PdNi<sub>2</sub>Co<sub>2</sub>Si<sub>10</sub> (Imm2); WC; calculated band gap 0.0 eV
GaZn<sub>2</sub>AgO<sub>4</sub>(1 0 0) surface (I-42m), t<sub>film</sub> = 9.6 Å; HISS; calculated band gap 2.7 eV
Na3LiWO5 (P-1); GAM; calculated band gap 3.5 eV
SnIn<sub>2</sub>AgAuCu (Pmm2); DFT-PBEsol; calculated band gap 0.0 eV
Sn<sub>2</sub>Pb<sub>3</sub>SeTe<sub>4</sub>(1 1 0) surface (I4/mmm), t<sub>film</sub> = 9.5 Å; DFT-HSE06; calculated band gap 0.8 eV
InAuMg(1 1 0) surface (F-43m), t<sub>film</sub> = 6.8 Å; DFT-r2SCAN; calculated band gap 0.0 eV
Au<sub>5</sub>Sc (P-62m); DFT-PBEsol; calculated band gap 0.0 eV
In<sub>5</sub>NP<sub>2</sub>Sb<sub>2</sub>(11-20) surface (R3m), t<sub>film</sub> = 8.4 Å; HSEsol; calculated band gap 0.9 eV